Simulation summary

Al5P3As2 (I-4m2); PET-OMAD-S+D3(BJ) (machine-learned potential); volume: 20.8 Å³/atom